Calculated properties

With GGA-PBEsol, we obtain for the point defect Sn_Si in wurtzite-stannite Cu2HgSiSe4 (site fraction 1/4) a substitution energy of 0.3 eV.

Calculations on the point defect Sb_Hg (site 2 of 4) in Cd3Hg4Te7 [No. 8] (site fraction 1/8) with HSE06 yield a calculated maximum gap around the Fermi energy of 0.672 eV and a calculated HOMO-LUMO gap of 0.000 eV.

Calculations on B4AsP3 [No. 215] with LAK yield a conduction-band effective mass of 0.32 m_0.

With LDA, we obtain for the point defect Al_i^{0} in Ti2Al5 [No. 139] (supercell of 35 atoms) an electronic DOS in a window of about ±0.4 eV centered on the Fermi energy of 0.661 states/eV per atom.

With HSE06, we obtain for Bi substituting for Hg in HgZn2Se3 [Cc] (1 in 6) a calculated maximum gap around the Fermi energy of 1.412 eV and a calculated HOMO-LUMO gap of 0.000 eV.

Calculations on Ca5LaN4(100) surface [No. 12] (film 7.6 angstroms in thickness) with LDA yield an electronic DOS in a window of about ±0.2 eV centered on the Fermi energy of 0.469 states/eV per atom.

With OFR2, we obtain for the point defect As_Si in Hf3Si2 [No. 127] (site fraction 1/12) (remark: doubtful: it includes the strain energy of another functional's geometry) a substitution energy of -0.4 eV.

With rVV10, we obtain for Hf2TaS3Se3 [No. 146] a mean atomic volume of 23 Å^3/atom.